[r²SCAN] TiTaAl₂ (P4/mmm): net magnetic moment μ = 0.00 μB/atom
[TASK] Ti₃V₅Co₈Cu₃Si₈ (Pmm2): computed energy difference ΔEg between the smallest direct and fundamental band gaps in TASK = 0.11 eV
[r2SCAN+rVV10] AcSCl (Pnma): compression modulus = 57 GPa
[r2SCAN+rVV10] CaIr₂B₂ (Fddd): density = 10.18 g cm⁻³, energy relative to the most stable decomposition products = -91 meV atom⁻¹, cohesive energy of the solid = 6.72 eV per atom, total density of states (TDOS) at EF = 0.14 per eV per atom